Compound & Symmetry & Case & Theory & Remark & Vacuum work function [eV] \\
\hline
Au2CuSn3(11-20) & P6_322 & 3.7 Å film & PBEsol & - & 4.4 \\
Ru2CoNi2Al5(110) & P4mm & 4.2 Å film & PBEsol & - & 4.8 \\
MgV5Ru6(001) & Immm & 12.6 Å film & HSE12s & - & 4.9 \\
BiSO(100) & I4/mmm & 5.9 Å film & PBEsol & - & 4.1 \\
Yb3AuIn3Ge2(10-10) & P-62m & 18.9 Å film & r2SCAN & - & 3.3 \\
PtAl & - & (110) thin film, about 9 Å thick, with Ga for the outermost Al & LDA & - & 5.0 \\
UHg2(10-11) & P6/mmm & 9.8 Å film & PBEsol & - & 4.0 \\
Ni2CuAl & I4/mmm & (100) surface, 9.3 Å film & mBEEF & - & 4.7 \\
Ca2Ir2GaAl(001) & C2/c & 6.2 Å film & r2SCAN+D3(BJ)+SOC & - & 3.6 \\
Pd6Zn2B & - & (111) thin film, about 9 Å thick (on the ordered crystal's own axes), with Pt for the outermost Pd & rVV10 & - & 5.6 \\
Sr2Ag2Ge(010) & C2/c & 8.9 Å film & PBEsol & - & 2.9 \\
ScPt & - & (110) film, about 14 Å thick & PBEsol & - & 3.7 \\
Cr2FeAl & F-43m & (110) surface, 8.0 Å film & WC & doubtful & 4.6 \\
Np2Pt2In(100) & P4/mbm & 7.6 Å film & r2SCAN+SOC & - & 3.3 \\
TiPt2Al & - & (110) thin film, about 8 Å thick, with Sn for the outermost Al & HSE06 & - & 4.4 \\
Fe2Pd8Ag & - & (100) film, about 13 Å thick (on the ordered crystal's own axes) & PBEsol & - & 4.6 \\